Formula  Symmetry  System  Theory  Remark  Result  expt.
trigonal In3GaSe2S2  P3m1  Zn dopant on a Ga site (Zn_Ga), doped at 1 in 4, biaxially strained by -3% in the (0001) plane  PBE+D3(BJ)  doubtful: the moment doesn't fit the electron count, so bands are partly filled on this k-mesh  total spin moment per cell 0.555 μB; largest on-site spin moment 0.029 μB  -
tetragonal NbGeSb  P4/nmm  (100) slab, 7.4-Å-thick slab  GGA-PBEsol  -  avg. NN distance rNN 2.703 Å; height difference between the highest and lowest nuclei in the film 5.571 Å; shortest interatomic distance 2.603 Å  -
HfZr4Nb2N7  C2/m  -  PET-MAD-S 1.6 (machine-learned potential)  -  G_Hill 104.0 GPa; isotropic Young's modulus in the Voigt–Reuss–Hill (VRH) scheme 270.0 GPa  -
rhombohedral SiGe  R-3m  P dopant on a Ge site (P_Ge) (next to 4 Ge), 1 out of 16  r²SCAN  -  ΔE_sub 0.52 eV  -
W4Se7Te  P3m1  I substituting for Se (site 7 of 7), 1 in 21  r2SCAN+rVV10  -  lattice parameter a 3.339 Å; lattice constant c 26.79 Å; avg. dopant–NN distance (3 neighbors) 2.815 Å; ΔV/V (per-atom volumes) 1.004 %  -
rhombohedral WSO6  R-3  -  GGA-PBE  -  εs 128.3  -
rhombohedral bismuth antimonide  R3m  -  PBEsol+D3(BJ)  -  average volume per atom 31.2 Å3/atom  -
TaGe2  P6222  (0001) surface, 9.0 Å film  GGA-PBEsol  -  vacuum work function 4.41 eV  -
cubic vanadium  Im-3m  -  MS2  -  DOS within ~0.4 eV of EF 1.632 states/eV per atom; Drude plasma energy ħω_p averaged over directions 8.038 eV; orientation-averaged ρλ product 3.486 10⁻¹⁶ Ω m²  plasma energy = 5.2 eV
NiAs-type SnCu  P6_3/mmc  -  rev-vdW-DF2  -  calculated Eg 0.00 eV  -
Hf3ZrS8  C2/m  sheet, 1 layer  SevenNet-l3i5+D3(BJ) (machine-learned potential)  -  cleaving energy 0.38 J m⁻²  -
tetragonal GaSn  I-4m2  Bi dopant on a Sn site (Bi_Sn), 1 out of 16  GGA-PBE  -  DOS within ~0.4 eV of EF 0.503 states/eV per atom  -